{"formula": "non-crystalline InGaZnO₄", "case": "Tl incorporated on the In site (Tl_In)", "xc": "HSE06", "remark": "this method failed its lab check; a learned potential made the glass; often metastable", "standard deviation of the (0/-1) charge transition level above the VBM across sites [eV]": 0.28, "standard deviation of the (-1/-2) charge transition level above the VBM across sites [eV]": 0.47, "standard deviation of the (0/-2) charge transition level above the VBM across sites [eV]": 0.38}
{"formula": "amorphous Ge35Sb34Te31", "xc": "r²SCAN+rVV10", "remark": "a learned potential made the glass", "ρ [g/cm³]": 5.719, "E [GPa]": 33.576, "mean coordination number ⟨r⟩": 3.143, "average bond length d_avg [Å]": 2.728, "formation energy per atom (E_form) [eV/atom]": 0.099}
{"formula": "amorphous (Al2O3)0.504(SiO2)0.496", "xc": "r²SCAN+rVV10", "remark": "a learned potential made the glass; this method failed its lab check; its conductivities tend to be low", "kAF (T = 100 K) [W m-1 K-1]": 0.486, "kAF (T = 150 K) [W m-1 K-1]": 0.734, "kAF (T = 200 K) [W m-1 K-1]": 0.920, "kAF (T = 250 K) [W m-1 K-1]": 1.06, "kAF (T = 400 K) [W m-1 K-1]": 1.29, "kAF (T = 500 K) [W m-1 K-1]": 1.37}
{"formula": "amorphous Si0.75Sr0.25O0.43N0.88", "xc": "r²SCAN+rVV10", "remark": "a learned potential made the glass; this method failed its lab check; its conductivities tend to be low", "diffuson thermal conductivity (Allen-Feldman) at 300 K [W m-1 K-1]": 0.806, "thermal diffusivity at 300 K [mm²/s]": 0.416}